Relaxed structures from a DFT study of P on Se's site next to Re on W's site in WSe2 (P63/mmc); 2H polytype, at the measured lattice

They can include metastable forms, forms that only their symmetry keeps from distorting, and reference structures, such as a clean host or a free molecule. Many lattices were held, and may come from another functional. Learned potentials proposed many of the starting structures, and made any amorphous part.

A supercell with the defect (1 P, 1 Re, 79 Se and 39 W atoms), relaxed in r2SCAN:
120
Lattice="6.564 -11.3692 0 3.282 0 12.96 -11.487 -8.5269 0" pbc="T T T"
Se -3.283 -18.949 1.573
Se -4.924 -16.107 1.573
Se -1.643 -16.107 1.572
Se -6.566 -13.263 1.573
Se -3.284 -13.264 1.571
Se -0.001 -13.264 1.572
Se 3.281 -13.264 1.575
Se -8.207 -10.42 1.572
Se -4.926 -10.421 1.572
Se -1.643 -10.422 1.571
Se 1.64 -10.422 1.572
Se 4.924 -10.421 1.574
Se -6.567 -7.58 1.573
Se -3.284 -7.579 1.572
Se -0.002 -7.579 1.571
Se 3.281 -7.579 1.572
Se -4.923 -4.737 1.572
Se -1.642 -4.736 1.573
Se 1.64 -4.735 1.573
Se 0.001 -1.893 1.573
W -4.921 -18.002 3.243
W -1.644 -18.002 3.242
W -6.565 -15.158 3.241
W -3.283 -15.158 3.241
W -0.001 -15.159 3.241
W -8.206 -12.313 3.243
W -4.924 -12.316 3.241
W -1.642 -12.316 3.24
W 1.64 -12.316 3.242
W 4.924 -12.317 3.243
W -9.846 -9.473 3.244
W -6.567 -9.474 3.242
W -3.284 -9.474 3.24
W -0.001 -9.474 3.24
W 3.281 -9.474 3.241
W -4.924 -6.631 3.241
W -1.642 -6.631 3.241
W 1.64 -6.631 3.241
W -3.283 -3.789 3.243
W -0.001 -3.787 3.242
Se -3.282 -18.952 4.916
Se -4.923 -16.106 4.911
Se -1.642 -16.106 4.91
Se -6.565 -13.263 4.91
Se -3.283 -13.263 4.91
Se -0.002 -13.264 4.91
Se 3.282 -13.263 4.912
Se -8.209 -10.42 4.916
Se -4.925 -10.421 4.91
Se -1.643 -10.421 4.909
Se 1.64 -10.42 4.91
Se 4.923 -10.422 4.911
Se -6.565 -7.579 4.911
Se -3.283 -7.579 4.91
Se -0.001 -7.579 4.909
Se 3.281 -7.579 4.91
Se -4.925 -4.737 4.91
Se -1.64 -4.736 4.911
Se 1.64 -4.736 4.911
Se 0.003 -1.893 4.915
Se -3.28 -15.167 8.045
Se 0.002 -15.168 8.045
Se 3.298 -15.153 8.047
Se -4.925 -12.315 8.045
Se -1.637 -12.32 8.043
Se 1.656 -12.318 8.044
Se -3.288 -9.472 8.044
Se 0.002 -9.475 8.043
Se 3.287 -9.476 8.043
Se -4.922 -6.632 8.044
Se -1.631 -6.623 8.044
Se 1.646 -6.63 8.043
Se 4.927 -6.632 8.045
Se -1.658 -18.03 8.055
Se 4.974 -12.322 8.069
Se -6.595 -9.478 8.054
Se 6.581 -9.496 8.052
Se 3.274 -3.768 8.052
Se 0.023 -3.747 8.069
P 1.629 -0.957 8.156
W -1.642 -16.114 9.716
W 1.651 -16.106 9.713
W -3.28 -13.266 9.712
W 0.009 -13.268 9.711
W 3.299 -13.26 9.718
W 8.202 -10.47 9.731
W -4.929 -10.423 9.715
W -1.641 -10.422 9.71
W 1.646 -10.422 9.712
W 4.925 -10.417 9.719
W -6.559 -7.578 9.719
W -3.277 -7.573 9.712
W 0.006 -7.579 9.712
W 3.285 -7.581 9.713
W 6.568 -7.584 9.716
W -1.626 -4.729 9.718
W 1.649 -4.743 9.719
W 4.924 -4.736 9.716
Re 0.038 -1.876 9.736
W 3.241 -1.877 9.73
Se -1.635 -18.008 11.387
Se -3.279 -15.161 11.382
Se 0.005 -15.162 11.38
Se 3.292 -15.156 11.384
Se -4.92 -12.317 11.382
Se -1.635 -12.318 11.378
Se 1.648 -12.316 11.381
Se 4.941 -12.314 11.378
Se -6.565 -9.47 11.386
Se -3.282 -9.472 11.379
Se 0.001 -9.476 11.379
Se 3.281 -9.473 11.386
Se 6.56 -9.475 11.389
Se -4.915 -6.629 11.384
Se -1.632 -6.63 11.382
Se 1.645 -6.637 11.386
Se 4.926 -6.633 11.382
Se 0.014 -3.78 11.378
Se 3.283 -3.797 11.388
Se 1.63 -0.957 11.429
